crystal; system; theory; result
aqueous [InCl3(H2O)3] complex; distorted coordination octahedron, total spin 0; ωB97M-V/SMD//B3LYP-D4 with no outer waters; "intrinsic atomic orbital charge on In 1.23 e; mean intrinsic atomic orbital charge per Cl ligand -0.56 e; mean intrinsic atomic orbital charge per water ligand 0.15 e; intrinsic atomic orbital charge on the most positive H 0.436 e"
[In(NH3)4(H2O)2]3+ (solvent: water); octahedral structure, 2S + 1 = 1; ωB97M-V/SMD//B3LYP-D4 with no outer waters; "intrinsic atomic orbital charge on In 1.65 e; mean intrinsic atomic orbital charge per ammonia ligand 0.25 e; mean intrinsic atomic orbital charge per water ligand 0.17 e; intrinsic atomic orbital charge on the most positive H 0.438 e"